[HSE] Na2TiO3 (C2/c), (001) surface plane, film thickness 5.0 Å: conduction band minimum below the vacuum level = 0.96 eV
[WC] K2Po (Fm-3m), (111) surface, 9.6 Å film: conduction band minimum below the vacuum level = 1.82 eV
[r²SCAN+SOC] KTlCl2 (R3m), (11-20) surface plane, film thickness 8.7 Å: conduction band minimum below the vacuum level = 1.92 eV
[GGA-PBEsol] K2LiGaAs2 (Cmce), (110) surface plane, film thickness 9.6 Å: conduction band minimum below the vacuum level = 2.37 eV